[SevenNet-l3i5 (machine-learned potential)] InAl3As4 (I4/mmm), Ge substituting for Al (site 2 of 2), 1 in 12: substitutional energy = 0.63 eV
[r2SCAN] hexagonal CdCsBr₃ (101̄0) surface, t_film = 13.2 Å: EA = 2.36 eV
[PBE] zinc-blende SiGe (F-43m): ΘD (elastic) = 453.7 K
[PBE] trigonal ordered Hg₀.₅Cd₀.₅S₀.₅Te₀.₅ (112̄0) surface (P3m1), t_film = 8.7 Å: ionization potential = 5.52 eV
[PBEsol] tetragonal CsBrF (110) surface (I4/mmm), t_film = 9.1 Å: EA = 3.05 eV
[PBE] trigonal ordered InP₀.₅Sb₀.₅ (112̄0) surface (P3m1), t_film = 8.7 Å: EA = 3.65 eV
[rVV10] triclinic In₇Sb₇S₇P₂Te₁₂ (P1), middle impurity pair (remark: doubtful: the cells may differ in a second way, such as a distortion that only some of them made, so their differences needn't come from the stated change): pair interaction energy E_int (negative values indicate attraction) = 0.175 eV
[PBE0@PBE] anhydrite (CaSO₄) (Cmcm), (100) slab, t_film = 10.5 Å: EA = 0.89 eV